Compound & Space group & System & Theory & Work function [eV] \\
\hline
Mg3Rh2Zn4 & C2/m & (001) surface, 7.7 Å film & v2-sregTM & 3.26 \\
(110) ordered Zr0.2Ti0.8Fe surface & P4/mmm & 8.4 Å film & v2-sregTM & 4.50 \\
Sc2Pd2Ga & Immm & (100) surface, 8.5 Å film & r2SCAN & 4.11 \\
Sc3Zn2Ga intermetallic & P-3m1 & (11-20) surface, 9.3 Å film & LDA & 4.04 \\